Simulation summary

- CoCu2Al (R-3m, no. 166): PET-OMat-S (machine-learned potential) K0 139 GPa
- ordered Cd0.5Zn0.5Te (P3m1, no. 156): Stillinger-Weber (force field) K0 48 GPa
- TiNbMo2 (Fm-3m, no. 225): GGA-PBEsol K0 207 GPa
- K2PdC2 (P-3m1, no. 164): PET-OMAD-S (machine-learned potential) K0 36 GPa